First-principles data

RPBE gives the (10-13)[1-210] symmetric tilt grain boundary in AlB2-type TiB2 (remark: not checked against measurements) a grain boundary energy of 2.491 J/m².

HISS gives substitutional Se on the O site in monoclinic InGaZnO4 (#10) (ordered cations, at the O site with nearest neighbours 2 Ga + 2 Zn (d_avg = 2.03 Å), spin moment 0 μB in the +2 charge state and 1 μB in the +1 charge state) (remark: one charge is never the lowest (negative U); this method missed its lab check) a transition level above valence band (+2/+1) of 1.93 eV and a transition level below conduction band (+2/+1) of 2.11 eV.

harmonic transition-state theory on RPBE//rev-vdW-DF2 gives SiH2Cl(ads) → SiH2(ads) + Cl(ads) on the Ni(111) surface a log10 of the forward rate constant in s⁻¹ (200 °C) of 7.1, a log10 of the forward rate constant in s⁻¹ (300 °C) of 8.0, a log10 of the forward rate constant in s⁻¹ (400 °C) of 8.6 and a log10 of the backward rate constant in s⁻¹ (300 °C, per site at unit coverages) of 8.6.

optB88-vdW//r2SCAN+rVV10 predicts that tetraisopropoxohafnium adsorbed on a full inhibitor layer of acetic acid (bound by AcOH + NH2* → C2H3O2* + NH3; 4.3 per nm²), less one molecule per cell, on amorphous Si3N4, surface groups: 4.3 NH2/nm² + 4.3 NH/nm² (1.16 nm² surface unit cell) (remark: not checked against measurements; crowded by its periodic images; one patch of a glass that a learned potential made; the slab has a lower form) has a molecular adsorption energy (negative if bound) of -1.66 eV.

r2SCAN predicts that amorphous In-Ga-Zn oxide (In:Ga:Zn = 1:3:6) (remark: a learned potential made the glass; not checked against measurements) has a mean electron effective mass of 0.246 m_e.

r2SCAN gives a freestanding 1.05 nm thick membrane with (110) surface orientation, made of cubic RhAl (#221) (slab of 5 atomic layers, ordered F adlayer (8 atoms/nm²) on the top surface, 300 K, transport along [001], projected onto atomic spheres) a share of the ballistic conductance (on the adsorbed F) of 1.8 %, a share of the ballistic conductance (layer 1 from the top, Al/Rh) of 21.9 %, a share of the ballistic conductance (layer 2 from the top, Al/Rh) of 18.0 %, a share of the ballistic conductance (layer 3 from the top, Al/Rh) of 13.7 %, a share of the ballistic conductance (layer 4 from the top, Al/Rh) of 16.5 % and a share of the ballistic conductance (layer 5 from the top, Al/Rh) of 28.1 %.

LAK on r2SCAN geometries predicts that an O atom (bonded to 1 In, 1 Ga and 1 Zn at 1.82 to 2.05 Å) in a-In–Ga–Zn–O with cation ratio In:Ga:Zn = 2:1:3 (pristine structure from quench run 1) (remark: such values missed their lab check; a learned potential made the glass) has a quadrupole coupling C_Q of ¹⁷O of 4.41 MHz.

RPBE//r2SCAN+rVV10 predicts that H-covered Ir(100) at a coverage of 13.6 H atoms/nm², starting from the clean surface (surface unit cell of 1.18 nm²) (remark: r2SCAN+rVV10 missed its lab check on level shifts) has a work function of 5.33 eV and a change in work function from the unmodified surface of -0.07 eV.

r2SCAN+rVV10 gives oxygen-deficient m-Hf0.75Zr0.25O2, S.G. P21/c, 6.25% of the oxygen sublattice vacant without charge compensation (unstressed, disorder represented by a single Hf24Zr8O60 quasirandom cell) (remark: not checked against measurements) a Hill bulk modulus of 168 GPa and a Hill shear modulus of 97 GPa.

ωB97M-V without VV10//ωB97X-D3(BJ) gives gaseous MgMe (name: methylmagnesium) (remark: not checked against measurements) a mean static electronic polarizability of 11.5 Å³.

RPBE//r2SCAN+rVV10 gives the reaction AsH3(g) + Cl* → AsH2* + HCl(g) (exchange with a surface group; the two bonds swap partners) at a surface Si atom on Cl-covered Si(001)-2×1 (2.36 nm² cell) (remark: not checked against measurements; includes a rearrangement after desorption) a desorption energy of the gaseous product of -0.98 eV.

B2GP-PLYP-D3(BJ)//ωB97X-D3(BJ) gives the gas-phase dissociative electron attachment e⁻ + CoCp2 → CoCp⁻ + Cp (remark: not checked against measurements; a ground state's spin is unsure; a structure keeps a stray imaginary mode) a thermochemical threshold energy at 0 K of 2.88 eV.

r2SCAN predicts that substitutional Ir on the Co site in cubic CoSi (#198) has a relaxation volume (216-site supercell) of 6.6 Å³, a distance from the defect atom to the nearest Si atom of 2.37 Å and a Bader charge of the Ir defect atom of -2.08 e.

CCSD(T)//ωB97X-D3(BJ) gives the reaction CH2FI(g) + e⁻ → CHFI⁺(g) + H(g) + 2e⁻ a thermochemical threshold energy at 0 K of 12.26 eV.

rev-vdW-DF2 predicts that the SiH3 adlayer on the Si-terminated C49-TiSi2(021) surface (a < c < b) (1.36 nm² surface supercell) (remark: not checked against measurements; the surface itself rearranges) has a mean formation energy per adsorbate (8.1 per nm², against SiH4(g) and H2(g)) of -0.35 eV.

LAK on r2SCAN geometries gives an O atom (bonded to 2 In and 1 Ga; 2.52 Å from the defect) at an O vacancy holding one H (charge -1; as H on metal; the missing O was bonded to 1 In and 2 Ga; nearest metals Ga at 1.7 Å, Ga at 1.9 Å, In at 2.0 Å, In at 3.2 Å and Ga at 3.2 Å) in non-crystalline In-Ga oxide of metal composition In:Ga = 3:1 (remark: such values missed their lab check; a learned potential made the glass; it may ionize in a larger cell; metals trap two of the electrons, and in HSE06 such forms are almost never as stable as charge +1) a quadrupole coupling C_Q of ¹⁷O of 4.72 MHz.

r2SCAN+rVV10 predicts that one H2O molecule in Si28B6P4O75 glass (a borophosphosilicate with Si, B and P in the atomic proportions 14:3:2) (one cell's bottleneck, 7 Si/1 B/3 P/11 O ring, center 2.12 Å from nearest pristine-glass atom, min. contact 1.80 Å (H–O)) (remark: not checked against measurements; the glass is a bond-switching model) has a barrier to permeation (highest point of the easiest path through the glass, relative to the free gas) of -0.14 eV, a barrier to diffusion (highest point of the easiest path through the glass, relative to the lowest site) of 0.90 eV and a zero-point correction to the barrier to permeation of 0.11 eV.

rev-vdW-DF2 gives the reaction Al(iPr-amd)(C2H5)* → Al(C2H5)* + iPr-amd* on Al-terminated θ-CuAl2(001) (iPr-amd: N,N'-diisopropylacetamidinate) (remark: DFT didn't follow the whole path) a Al-N distance in the transition state (breaking bond) of 2.07 Å, a magnitude of the transition state's imaginary frequency (rigid slab) of 89 cm-1, a net Bader charge on the adsorbate in the transition state of -0.76 e and a zero-point correction to the forward barrier of 0.00 eV.

DD-RSH-CAM gives Br on O's site in wurtzite ZnO (P63mc) a distance from the Br atom to its nearest neighbour, Zn (charge +1) of 2.42 Å and a displacement of the Br atom from the lattice site (charge +1) of 0.09 Å.

r2SCAN predicts that substitutional Be on the Zr site in monoclinic ZrO2 (#14) (lowest formation energy configuration for each q) (remark: not checked against measurements) has a lowest principal value of the elastic dipole (positive if it expands the crystal) (charge -2, Fermi level at the valence band top) of -2.3 eV, a middle principal value of the elastic dipole (positive if it expands the crystal) (charge -2, Fermi level at the valence band top) of 2.9 eV and a highest principal value of the elastic dipole (positive if it expands the crystal) (charge -2, Fermi level at the valence band top) of 10.7 eV.

ωB97M-V//ωB97X-D3(BJ) predicts that gaseous In(CF3) (name: (trifluoromethyl)indium) has a In 5s share of the orbital emptied by vertical ionization of 26 %, a In 5p share of the orbital emptied by vertical ionization of 23 %, a F 2p share of the orbital emptied by vertical ionization of 18 %, a C 2p share of the orbital emptied by vertical ionization of 17 %, a C 2s share of the orbital emptied by vertical ionization of 11 % and a share of the orbital emptied by vertical ionization that lies outside the free atoms' occupied shells of 6 %.

r2SCAN-D4/SMD//B3LYP-D4 gives the reaction of HCl with Si(OH)2F–OSiH3 (model compound for SiO2) that cleaves the Si–O linkage in aqueous solution (reactants plus 3 explicit H2O, preformed etchant complex conc. 1 M, direct non-adduct route) (remark: this method missed its lab check) a Gibbs energy of the reactant complex relative to the separated reactants (25 °C) of 8.3 kJ/mol, a Gibbs energy of the transition state relative to the separated reactants (Si-Cl forms, Si-O breaks and 2 H transfers, 25 °C) of 92.6 kJ/mol and a Gibbs energy of the product complex relative to the separated reactants (25 °C) of 60.0 kJ/mol.

r2SCAN+rVV10//rev-vdW-DF2 gives SiCl3I adsorbed on Si-terminated tetragonal WSi2(112) (remark: the same calculation in rev-vdW-DF2 missed its lab check) an adsorption energy (negative if bound) of -0.54 eV and a formation energy (against HCl(g), SiH4(g), HI(g) and H2(g)) of -3.68 eV.

transition-state theory on r2SCAN+rVV10 predicts that the reaction Ti-O + NH3 → Ti-NH2 + H-O of one molecule with one Ti-O bond in a-TiO2 (representative scissile bond of 2.02 Å, attacked Ti center 6-fold coordinated by O, departing O 3-fold by Ti, angled 109° and 129° from that bond) (remark: not checked against measurements; a learned potential made the glass; other bonds change too; may be several orders of magnitude too high; the search is unsure in glasses with a metal; rough, as the saddle's unstable mode wasn't resolved; the attacked bond doesn't fully break; no tunnelling or back reaction) has a log10 of the rate constant in s⁻¹ (once the molecule is beside the bond, 25 °C) of -0.7 and a log10 of the rate per bond in s⁻¹ (in equilibrium with the gas at 1 bar, 25 °C) of -36.5.